Computed values

crystal; space group; method; elastic constant C44 [GPa]; Poisson's ratio (Hill average); longitudinal speed of sound in a polycrystal [km/s]; transverse speed of sound in a polycrystal [km/s]; elastic Debye temperature [K]
rhombohedral CaZnAsH; R-3m, no. 166; PET-OMat-S (machine-learned potential); 36.59; 0.206; 5.071; 3.085; 385.9